Computed values

HISS+SOC run on Ca2LaBiO6 (calcium lanthanum bismuth oxide) [R-3, no. 148], (11-20) face, 12.0 Å film finished: calculated bandgap = 3.95 eV
r2SCAN+SOC run on intermetallic HfTiCu3 [P4/nmm, no. 129] finished: calculated bandgap = 0.00 eV